Computed values

a free-standing (111) film of 6 cation layers cut from monoclinic (P21/c) Hf0.5Zr0.5O2, Hf and Zr in alternate planes, bare, doped with 1 Ge for Hf per 49 Å² cell, dopants in the outermost cation layer by PBEsol on r2SCAN+rVV10 geometries (remark: the same calculation in r2SCAN+rVV10 missed its lab check; includes a lasting rearrangement of the host) => ΔE_seg(Ge) relative to the middle of the film, < 0 if favorable -0.906 eV per Ge